Simulation summary

Crystal, Space group, Case, Functional, Remark, Result
Ni2CoCuIn2, P3m1, -, MACE-MPA-0 (machine-learned potential), -, Hill-averaged shear modulus GH 32.73 GPa; Young's modulus (Voigt–Reuss–Hill average) 90.77 GPa; C11 223.4 GPa; C12 104.1 GPa; C13 75.77 GPa; C33 241.6 GPa
Co1 Mg4, Ibam, -, EAM (force field), doubtful: it relaxed to a cell whose proportions differ from the given one's by over 8%, "Hill-averaged shear modulus GH 11.32 GPa; Young's modulus (Voigt–Reuss–Hill average) 31.30 GPa; ν_VRH 0.382; longitudinal wave speed cL in a polycrystal 4.892 km s⁻¹; speed of sound (shear waves, polycrystal) 2.136 km s⁻¹; θD from the mean sound velocity 260.7 K"
Br2 Cl4 S1 Tl2, I4/mmm, -, PBEsol, -, Hill-averaged shear modulus GH 9.86 GPa; Young's modulus (Voigt–Reuss–Hill average) 25.45 GPa; C11 35.32 GPa; C12 10.15 GPa; C13 15.40 GPa
Co1 F6 Ga1, R-3, -, CHGNet 0.3.0 (machine-learned potential), -, Hill-averaged shear modulus GH 18.60 GPa; Young's modulus (Voigt–Reuss–Hill average) 47.76 GPa; C11 53.28 GPa; C12 16.48 GPa; C13 33.41 GPa; C33 76.81 GPa
Mo1 O6 Ta2, P-31m, -, MACE-MPA-0 (machine-learned potential), -, Hill-averaged shear modulus GH 55.47 GPa; Young's modulus (Voigt–Reuss–Hill average) 150.2 GPa; C11 275.2 GPa; C12 146.5 GPa; C13 147.4 GPa; C33 171.1 GPa
Ag2 In2 S3 Te1, C2, -, PET-OMat-S (machine-learned potential), -, "Hill-averaged shear modulus GH 15.09 GPa; Young's modulus (Voigt–Reuss–Hill average) 40.78 GPa; ν_VRH 0.352; longitudinal wave speed cL in a polycrystal 3.607 km s⁻¹; speed of sound (shear waves, polycrystal) 1.725 km s⁻¹; θD from the mean sound velocity 191.6 K"
N1 Sc1 Zr2, P63/mmc, -, SevenNet-0 (machine-learned potential), -, Hill-averaged shear modulus GH 27.79 GPa; Young's modulus (Voigt–Reuss–Hill average) 75.91 GPa; C11 152.0 GPa; C12 76.62 GPa; C13 72.08 GPa; C33 114.5 GPa
Fe3 Ni7 Pd1 Pt1, Fmmm, ordered Fmmm structure with 100% unlike-atom pairs, PET-OMat-S (machine-learned potential), -, Hill-averaged shear modulus GH 89.95 GPa; Young's modulus (Voigt–Reuss–Hill average) 226.4 GPa; maximum zone-centre vibrational frequency of the computational cell 278.9 cm-1; relative energy vs. Pmm2 ordering -2.319 meV atom⁻¹; ν_VRH 0.259; longitudinal wave speed cL in a polycrystal 5.197 km s⁻¹
Al4 Mg3 Pt2, C2/m, -, SevenNet-0 (machine-learned potential), -, "Hill-averaged shear modulus GH 24.12 GPa; Young's modulus (Voigt–Reuss–Hill average) 65.87 GPa; ν_VRH 0.365; longitudinal wave speed cL in a polycrystal 4.282 km s⁻¹; speed of sound (shear waves, polycrystal) 1.973 km s⁻¹; θD from the mean sound velocity 257.4 K"
LaTiNi2Ge2, P-3m1, -, PET-OMat-S (machine-learned potential), -, Hill-averaged shear modulus GH 53.82 GPa; Young's modulus (Voigt–Reuss–Hill average) 137.9 GPa; C11 209.0 GPa; C12 82.64 GPa; C13 55.24 GPa; C33 158.6 GPa
Ni2 Pt1 Ru3, Pmma, -, SevenNet-0 (machine-learned potential), -, "Hill-averaged shear modulus GH 54.02 GPa; Young's modulus (Voigt–Reuss–Hill average) 150.5 GPa; ν_VRH 0.393; longitudinal wave speed cL in a polycrystal 4.903 km s⁻¹; speed of sound (shear waves, polycrystal) 2.058 km s⁻¹; θD from the mean sound velocity 292.0 K"
C2 Si1 Ti1, Pmc21, -, PET-MAD-S 1.6 (machine-learned potential), -, "Hill-averaged shear modulus GH 79.42 GPa; Young's modulus (Voigt–Reuss–Hill average) 202.2 GPa; ν_VRH 0.273; longitudinal wave speed cL in a polycrystal 8.305 km s⁻¹; speed of sound (shear waves, polycrystal) 4.641 km s⁻¹; θD from the mean sound velocity 686.4 K"
Ag7Cu, Fm-3m, -, GFN1-xTB (tight binding), -, Hill-averaged shear modulus GH 22.91 GPa; Young's modulus (Voigt–Reuss–Hill average) 64.23 GPa; C11 128.4 GPa; C12 99.03 GPa; C44 30.85 GPa; ν_VRH 0.402
CoPd3Ni, Cm, -, MACE-MPA-0 (machine-learned potential), -, "Hill-averaged shear modulus GH 61.95 GPa; Young's modulus (Voigt–Reuss–Hill average) 165.9 GPa; ν_VRH 0.339; longitudinal wave speed cL in a polycrystal 4.926 km s⁻¹; speed of sound (shear waves, polycrystal) 2.430 km s⁻¹; θD from the mean sound velocity 338.4 K"
Co4 Hf3 V1, P4/mmm, -, MACE-MPA-0 (machine-learned potential), -, Hill-averaged shear modulus GH 48.09 GPa; Young's modulus (Voigt–Reuss–Hill average) 130.6 GPa; C11 201.5 GPa; C12 123.3 GPa; C13 130.3 GPa; C33 212.1 GPa
Mg1 S16 W4 Zn3, C2, -, PET-MAD-S 1.6 (machine-learned potential), -, "Hill-averaged shear modulus GH 12.98 GPa; Young's modulus (Voigt–Reuss–Hill average) 33.37 GPa; ν_VRH 0.285; longitudinal wave speed cL in a polycrystal 3.034 km s⁻¹; speed of sound (shear waves, polycrystal) 1.663 km s⁻¹; θD from the mean sound velocity 198.1 K"
Bi1 Ge1 I6 Tl1, P312, -, PET-OMat-S+D3(BJ) (machine-learned potential), -, Hill-averaged shear modulus GH 4.21 GPa; Young's modulus (Voigt–Reuss–Hill average) 11.59 GPa; C11 24.80 GPa; C12 15.55 GPa; C13 12.07 GPa; C33 17.55 GPa
Al1 Ni1 Pd3 Sn1, P-6m2, -, PET-OMat-S (machine-learned potential), -, Hill-averaged shear modulus GH 28.93 GPa; Young's modulus (Voigt–Reuss–Hill average) 81.49 GPa; C11 232.1 GPa; C12 149.6 GPa; C13 87.16 GPa; C33 228.4 GPa
GaAl3BN5, R3m, -, PET-OMAD-S (machine-learned potential), -, Hill-averaged shear modulus GH 96.39 GPa; Young's modulus (Voigt–Reuss–Hill average) 250.7 GPa; C11 326.5 GPa; C12 182.8 GPa; C13 93.35 GPa; C33 494.9 GPa
Fe5 Ni2 Pd1 Pt2, P4/mmm, -, MACE-MPA-0 (machine-learned potential), -, Hill-averaged shear modulus GH 84.13 GPa; Young's modulus (Voigt–Reuss–Hill average) 220.5 GPa; C11 317.5 GPa; C12 83.47 GPa; C13 164.2 GPa; C33 295.3 GPa
Ag1 Ge2 P3, Imm2, -, HSE06, -, "Hill-averaged shear modulus GH 41.87 GPa; Young's modulus (Voigt–Reuss–Hill average) 107.0 GPa; ν_VRH 0.277; longitudinal wave speed cL in a polycrystal 5.445 km s⁻¹; speed of sound (shear waves, polycrystal) 3.023 km s⁻¹; θD from the mean sound velocity 363.9 K"
Ag1 Sc1 Sr1 Te3, C2/m, -, MACE-MPA-0+D3(BJ) (machine-learned potential), -, "Hill-averaged shear modulus GH 21.36 GPa; Young's modulus (Voigt–Reuss–Hill average) 54.86 GPa; total-energy difference E − E_P21/m 64.74 meV atom⁻¹; ν_VRH 0.284; longitudinal wave speed cL in a polycrystal 3.443 km s⁻¹; speed of sound (shear waves, polycrystal) 1.891 km s⁻¹"
Ta1 W3, Immm, -, PET-OMAD-S (machine-learned potential), -, "Hill-averaged shear modulus GH 100.9 GPa; Young's modulus (Voigt–Reuss–Hill average) 268.5 GPa; ν_VRH 0.331; longitudinal wave speed cL in a polycrystal 4.596 km s⁻¹; speed of sound (shear waves, polycrystal) 2.313 km s⁻¹; θD from the mean sound velocity 305.7 K"
Au1 Ga1 S2, P42/m, -, PBEsol, -, Hill-averaged shear modulus GH 5.43 GPa; Young's modulus (Voigt–Reuss–Hill average) 13.32 GPa; C11 12.28 GPa; C12 -2.87 GPa; C13 6.22 GPa
Cd6 Hg2 Se5 Te3, P3m1, -, Stillinger-Weber (force field), -, Hill-averaged shear modulus GH 22.94 GPa; Young's modulus (Voigt–Reuss–Hill average) 59.37 GPa; C11 79.01 GPa; C12 33.09 GPa; C13 30.57 GPa; C33 85.68 GPa
Si10 Ta1 V2 W2, I4/mmm, -, MACE-MPA-0 (machine-learned potential), -, Hill-averaged shear modulus GH 146.7 GPa; Young's modulus (Voigt–Reuss–Hill average) 364.5 GPa; C11 368.1 GPa; C12 175.3 GPa; C13 126.3 GPa; C33 541.6 GPa
Bi2 Co1 La4, Cmmm, -, SevenNet-l3i5 (machine-learned potential), doubtful: it relaxed to a cell whose proportions differ from the given one's by over 8%, "Hill-averaged shear modulus GH 13.31 GPa; Young's modulus (Voigt–Reuss–Hill average) 36.42 GPa; total-energy difference E − E_I4/mmm 43.76 meV atom⁻¹; ν_VRH 0.368; longitudinal wave speed cL in a polycrystal 2.863 km s⁻¹; speed of sound (shear waves, polycrystal) 1.309 km s⁻¹"
Zr7Ni6, R-3m, -, EAM (force field), -, Hill-averaged shear modulus GH 31.91 GPa; Young's modulus (Voigt–Reuss–Hill average) 88.11 GPa; C11 197.6 GPa; C12 93.14 GPa; C13 78.77 GPa; C33 210.9 GPa
B7 N5 P2, R3m, -, SevenNet-0 (machine-learned potential), -, Hill-averaged shear modulus GH 136.9 GPa; Young's modulus (Voigt–Reuss–Hill average) 335.2 GPa; C11 357.0 GPa; C12 99.43 GPa; C13 75.98 GPa; C33 658.2 GPa
Al1 La1 O3, P21/m, -, r2SCAN, -, "Hill-averaged shear modulus GH 60.74 GPa; Young's modulus (Voigt–Reuss–Hill average) 157.1 GPa; ν_VRH 0.293; longitudinal wave speed cL in a polycrystal 6.413 km s⁻¹; speed of sound (shear waves, polycrystal) 3.468 km s⁻¹"
Ga5C3N, P63mc, -, PET-MAD-S 1.6+D3(BJ) (machine-learned potential), -, Hill-averaged shear modulus GH 100.8 GPa; Young's modulus (Voigt–Reuss–Hill average) 248.7 GPa; C11 324.7 GPa; C12 118.8 GPa; C13 65.30 GPa; C33 270.8 GPa
Lu1 N3 W1, R3c, -, PET-OMat-S (machine-learned potential), -, Hill-averaged shear modulus GH 46.95 GPa; Young's modulus (Voigt–Reuss–Hill average) 129.2 GPa; C11 364.8 GPa; C12 170.2 GPa; C13 97.14 GPa; C33 203.2 GPa